Formula	Space group	Theory	Result
GaNd₃	No. 221	DFT-r2SCAN	superconducting gap Δ neglecting 4f magnetic moments 2.5 meV; spread in the superconducting gap Δ (no 4f moments) 20 %; London penetration depth λL without 4f magnetic moments 83 nm; coherence length in the absence of 4f local moments 11 nm; renormalized Sommerfeld coefficient γ0(1 + λep) 38 mJ/(K² mol of formula units); total density of states at EF (spin up + spin down) 1.36 per eV per atom
CoSi₂Tm	No. 63	DFT-r2SCAN	superconducting gap Δ neglecting 4f magnetic moments 0.13 meV; London penetration depth λL without 4f magnetic moments 49 nm; coherence length in the absence of 4f local moments 660 nm; renormalized Sommerfeld coefficient γ0(1 + λep) 5.7 mJ/(K² mol of formula units); total density of states at EF (spin up + spin down) 0.41 per eV per atom; plasma frequency ωp 4.9 eV
HoRuSi	No. 62	DFT-r2SCAN	superconducting gap Δ neglecting 4f magnetic moments 0.30 meV; spread in the superconducting gap Δ (no 4f moments) 29 %; London penetration depth λL without 4f magnetic moments 82 nm; coherence length in the absence of 4f local moments 120 nm; renormalized Sommerfeld coefficient γ0(1 + λep) 8.5 mJ/(K² mol of formula units); total density of states at EF (spin up + spin down) 0.77 per eV per atom
CdCoTb₄	No. 216	DFT-r2SCAN	superconducting gap Δ neglecting 4f magnetic moments 0.097 meV; London penetration depth λL without 4f magnetic moments 130 nm; coherence length in the absence of 4f local moments 330 nm; renormalized Sommerfeld coefficient γ0(1 + λep) 14 mJ/(K² mol of formula units); total density of states at EF (spin up + spin down) 0.66 per eV per atom; plasma frequency ωp 1.9 eV
Au₂Ho₂In	No. 127	DFT-r2SCAN	superconducting gap Δ neglecting 4f magnetic moments 0.11 meV; spread in the superconducting gap Δ (no 4f moments) 96 %; London penetration depth λL without 4f magnetic moments 60 nm; coherence length in the absence of 4f local moments 580 nm; renormalized Sommerfeld coefficient γ0(1 + λep) 11 mJ/(K² mol of formula units); total density of states at EF (spin up + spin down) 0.63 per eV per atom
TmRuGa3	Pm-3m	DFT-r2SCAN	superconducting gap Δ neglecting 4f magnetic moments 0.016 meV; London penetration depth λL without 4f magnetic moments 62 nm; coherence length in the absence of 4f local moments 5000 nm; renormalized Sommerfeld coefficient γ0(1 + λep) 5.1 mJ/(K² mol of formula units); total density of states at EF (spin up + spin down) 0.32 per eV per atom; plasma frequency ωp 3.7 eV
B₂PrRu₃	No. 191	DFT-r2SCAN	superconducting gap Δ neglecting 4f magnetic moments 0.44 meV; spread in the superconducting gap Δ (no 4f moments) 98 %; London penetration depth λL without 4f magnetic moments 55 nm; coherence length in the absence of 4f local moments 130 nm; renormalized Sommerfeld coefficient γ0(1 + λep) 14 mJ/(K² mol of formula units); total density of states at EF (spin up + spin down) 0.59 per eV per atom
Ge₃NiPr	No. 65	DFT-r2SCAN	superconducting gap Δ neglecting 4f magnetic moments 0.063 meV; London penetration depth λL without 4f magnetic moments 60 nm; coherence length in the absence of 4f local moments 1500 nm; renormalized Sommerfeld coefficient γ0(1 + λep) 4.3 mJ/(K² mol of formula units); total density of states at EF (spin up + spin down) 0.26 per eV per atom; plasma frequency ωp 3.9 eV
AlHo₂Si₂	No. 71	DFT-r2SCAN	superconducting gap Δ neglecting 4f magnetic moments 0.037 meV; London penetration depth λL without 4f magnetic moments 57 nm; coherence length in the absence of 4f local moments 2200 nm; renormalized Sommerfeld coefficient γ0(1 + λep) 7.3 mJ/(K² mol of formula units); total density of states at EF (spin up + spin down) 0.45 per eV per atom; plasma frequency ωp 4.1 eV
TbCuSb2	P4/nmm	DFT-r2SCAN	superconducting gap Δ neglecting 4f magnetic moments 0.035 meV; London penetration depth λL without 4f magnetic moments 46 nm; coherence length in the absence of 4f local moments 3600 nm; renormalized Sommerfeld coefficient γ0(1 + λep) 4.1 mJ/(K² mol of formula units); total density of states at EF (spin up + spin down) 0.31 per eV per atom; plasma frequency ωp 5.1 eV
PdSmTl	No. 189	DFT-r2SCAN	superconducting gap Δ neglecting 4f magnetic moments 0.10 meV; London penetration depth λL without 4f magnetic moments 71 nm; coherence length in the absence of 4f local moments 570 nm; renormalized Sommerfeld coefficient γ0(1 + λep) 6.6 mJ/(K² mol of formula units); total density of states at EF (spin up + spin down) 0.62 per eV per atom; plasma frequency ωp 3.4 eV
InNi₂Pr₂	No. 127	DFT-r2SCAN	superconducting gap Δ neglecting 4f magnetic moments 0.15 meV; London penetration depth λL without 4f magnetic moments 67 nm; coherence length in the absence of 4f local moments 380 nm; renormalized Sommerfeld coefficient γ0(1 + λep) 11 mJ/(K² mol of formula units); total density of states at EF (spin up + spin down) 0.64 per eV per atom; plasma frequency ωp 3.6 eV
HoIrSn	No. 189	DFT-r2SCAN	superconducting gap Δ neglecting 4f magnetic moments 0.46 meV; spread in the superconducting gap Δ (no 4f moments) 71 %; London penetration depth λL without 4f magnetic moments 74 nm; coherence length in the absence of 4f local moments 97 nm; renormalized Sommerfeld coefficient γ0(1 + λep) 8.9 mJ/(K² mol of formula units); total density of states at EF (spin up + spin down) 0.73 per eV per atom
GaNiPr	No. 62	DFT-r2SCAN	superconducting gap Δ neglecting 4f magnetic moments 0.21 meV; spread in the superconducting gap Δ (no 4f moments) 41 %; London penetration depth λL without 4f magnetic moments 88 nm; coherence length in the absence of 4f local moments 190 nm; renormalized Sommerfeld coefficient γ0(1 + λep) 6.6 mJ/(K² mol of formula units); total density of states at EF (spin up + spin down) 0.60 per eV per atom
PbPd₂Tm₂	No. 127	DFT-r2SCAN	superconducting gap Δ neglecting 4f magnetic moments 0.024 meV; London penetration depth λL without 4f magnetic moments 51 nm; coherence length in the absence of 4f local moments 3700 nm; renormalized Sommerfeld coefficient γ0(1 + λep) 7.8 mJ/(K² mol of formula units); total density of states at EF (spin up + spin down) 0.47 per eV per atom; plasma frequency ωp 4.6 eV
C₂Cl₅Pr₄	No. 71	DFT-r2SCAN	superconducting gap Δ neglecting 4f magnetic moments 0.039 meV; London penetration depth λL without 4f magnetic moments 120 nm; coherence length in the absence of 4f local moments 1600 nm; renormalized Sommerfeld coefficient γ0(1 + λep) 7.9 mJ/(K² mol of formula units); total density of states at EF (spin up + spin down) 0.21 per eV per atom; plasma frequency ωp 2.0 eV
TbPdTl	P-62m	DFT-r2SCAN	superconducting gap Δ neglecting 4f magnetic moments 0.39 meV; spread in the superconducting gap Δ (no 4f moments) 57 %; London penetration depth λL without 4f magnetic moments 72 nm; coherence length in the absence of 4f local moments 110 nm; renormalized Sommerfeld coefficient γ0(1 + λep) 10 mJ/(K² mol of formula units); total density of states at EF (spin up + spin down) 0.86 per eV per atom
B₂Ru₃Tb	No. 191	DFT-r2SCAN	superconducting gap Δ neglecting 4f magnetic moments 0.50 meV; spread in the superconducting gap Δ (no 4f moments) 110 %; London penetration depth λL without 4f magnetic moments 56 nm; coherence length in the absence of 4f local moments 110 nm; renormalized Sommerfeld coefficient γ0(1 + λep) 14 mJ/(K² mol of formula units); total density of states at EF (spin up + spin down) 0.58 per eV per atom
Ga₁₀NiPr₃	No. 47	DFT-r2SCAN	superconducting gap Δ neglecting 4f magnetic moments 0.023 meV; London penetration depth λL without 4f magnetic moments 65 nm; coherence length in the absence of 4f local moments 4100 nm; renormalized Sommerfeld coefficient γ0(1 + λep) 11 mJ/(K² mol of formula units); total density of states at EF (spin up + spin down) 0.24 per eV per atom; plasma frequency ωp 3.6 eV
NdRe4Si2	Pnnm	DFT-PBEsol	superconducting gap Δ neglecting 4f magnetic moments 0.12 meV; London penetration depth λL without 4f magnetic moments 90 nm; coherence length in the absence of 4f local moments 380 nm; renormalized Sommerfeld coefficient γ0(1 + λep) 11 mJ/(K² mol of formula units); total density of states at EF (spin up + spin down) 0.45 per eV per atom; plasma frequency ωp 2.7 eV
SmZn₂	No. 74	DFT-r2SCAN	superconducting gap Δ neglecting 4f magnetic moments 0.46 meV; spread in the superconducting gap Δ (no 4f moments) 33 %; London penetration depth λL without 4f magnetic moments 66 nm; coherence length in the absence of 4f local moments 110 nm; renormalized Sommerfeld coefficient γ0(1 + λep) 9.3 mJ/(K² mol of formula units); total density of states at EF (spin up + spin down) 0.78 per eV per atom
PdSmZn	No. 189	DFT-r2SCAN	superconducting gap Δ neglecting 4f magnetic moments 0.40 meV; spread in the superconducting gap Δ (no 4f moments) 22 %; London penetration depth λL without 4f magnetic moments 68 nm; coherence length in the absence of 4f local moments 120 nm; renormalized Sommerfeld coefficient γ0(1 + λep) 8.4 mJ/(K² mol of formula units); total density of states at EF (spin up + spin down) 0.71 per eV per atom
Er3Ir3Ga8	Immm	DFT-r2SCAN	superconducting gap Δ neglecting 4f magnetic moments 0.14 meV; spread in the superconducting gap Δ (no 4f moments) 45 %; London penetration depth λL without 4f magnetic moments 81 nm; coherence length in the absence of 4f local moments 380 nm; renormalized Sommerfeld coefficient γ0(1 + λep) 22 mJ/(K² mol of formula units); total density of states at EF (spin up + spin down) 0.44 per eV per atom
dysprosium nickel borocarbide	No. 139	DFT-r2SCAN	superconducting gap Δ neglecting 4f magnetic moments 1.1 meV; spread in the superconducting gap Δ (no 4f moments) 120 %; London penetration depth λL without 4f magnetic moments 54 nm; coherence length in the absence of 4f local moments 46 nm; renormalized Sommerfeld coefficient γ0(1 + λep) 14 mJ/(K² mol of formula units); total density of states at EF (spin up + spin down) 0.60 per eV per atom
TmPd2Sn	Fm-3m	DFT-r2SCAN	superconducting gap Δ neglecting 4f magnetic moments 0.64 meV; spread in the superconducting gap Δ (no 4f moments) 53 %; London penetration depth λL without 4f magnetic moments 58 nm; coherence length in the absence of 4f local moments 100 nm; renormalized Sommerfeld coefficient γ0(1 + λep) 7.8 mJ/(K² mol of formula units); total density of states at EF (spin up + spin down) 0.42 per eV per atom
Ge₂HoPd₂	No. 139	DFT-r2SCAN	superconducting gap Δ neglecting 4f magnetic moments 0.17 meV; spread in the superconducting gap Δ (no 4f moments) 48 %; London penetration depth λL without 4f magnetic moments 44 nm; coherence length in the absence of 4f local moments 540 nm; renormalized Sommerfeld coefficient γ0(1 + λep) 8.0 mJ/(K² mol of formula units); total density of states at EF (spin up + spin down) 0.44 per eV per atom
Ni₂Pr₂Sn	No. 71	DFT-r2SCAN	superconducting gap Δ neglecting 4f magnetic moments 0.080 meV; London penetration depth λL without 4f magnetic moments 75 nm; coherence length in the absence of 4f local moments 680 nm; renormalized Sommerfeld coefficient γ0(1 + λep) 10 mJ/(K² mol of formula units); total density of states at EF (spin up + spin down) 0.57 per eV per atom; plasma frequency ωp 3.2 eV
DyInPd	No. 189	DFT-r2SCAN	superconducting gap Δ neglecting 4f magnetic moments 0.69 meV; spread in the superconducting gap Δ (no 4f moments) 40 %; London penetration depth λL without 4f magnetic moments 70 nm; coherence length in the absence of 4f local moments 58 nm; renormalized Sommerfeld coefficient γ0(1 + λep) 13 mJ/(K² mol of formula units); total density of states at EF (spin up + spin down) 0.97 per eV per atom
DyPd₂Si₂	No. 139	DFT-r2SCAN	superconducting gap Δ neglecting 4f magnetic moments 0.037 meV; London penetration depth λL without 4f magnetic moments 41 nm; coherence length in the absence of 4f local moments 2900 nm; renormalized Sommerfeld coefficient γ0(1 + λep) 6.7 mJ/(K² mol of formula units); total density of states at EF (spin up + spin down) 0.41 per eV per atom; plasma frequency ωp 5.6 eV
CsCl-type HoZn	-	DFT-r2SCAN	superconducting gap Δ neglecting 4f magnetic moments 0.37 meV; spread in the superconducting gap Δ (no 4f moments) 56 %; London penetration depth λL without 4f magnetic moments 56 nm; coherence length in the absence of 4f local moments 140 nm; renormalized Sommerfeld coefficient γ0(1 + λep) 7.7 mJ/(K² mol of formula units); total density of states at EF (spin up + spin down) 1.00 per eV per atom